First-principles data

r²SCAN+rVV10 predicts that the (010) facet of Se5Ta (Cmcm) (terminated by 2 Se over Se) has a Se surface-atom displacement along the outward normal, referenced to the slab center of 0.01 angstrom.
DFT (r2SCAN) predicts that the (10-11) facet of C2HfTi2 (R-3m) (terminated by a half-occupied layer of Hf over Ti) has a Hf surface-atom displacement along the outward normal, referenced to the slab center of -0.14 angstrom.
DFT (r2SCAN) gives the (101) facet of Ba2In6PdRh (Immm) (terminated by a half-occupied layer of Pd over 2 In) a Pd surface-atom displacement along the outward normal, referenced to the slab center of -0.90 angstrom.
r²SCAN+rVV10 gives the (010) facet of GeHgSe (Pmn21) (terminated by Hg over Ge) a Hg surface-atom displacement along the outward normal, referenced to the slab center of -0.07 angstrom.
DFT (r2SCAN) gives the (10-11) surface of Zr2V3Ru (P63/mmc) (ending in half a plane of Ru over ZrV) a Ru surface-atom displacement along the outward normal, referenced to the slab center of -0.33 angstrom.
r²SCAN+rVV10 predicts that the (100) surface of BiIn2Te4 (P4/nnc) (ending in Te over Te and BiIn2) has a Te surface-atom displacement along the outward normal, referenced to the slab center of -0.21 angstrom.
DFT (r2SCAN) gives the (101) facet of B4Mg (Pnma) (terminated by 2 B over B) a B surface-atom displacement along the outward normal, referenced to the slab center of -0.06 angstrom.
DFT (r2SCAN) predicts that the (10-10) surface of Ca3Ga3TaSi2O14 (P321) (ending in O over Ca) has an O surface-atom displacement along the outward normal, referenced to the slab center of -0.13 angstrom.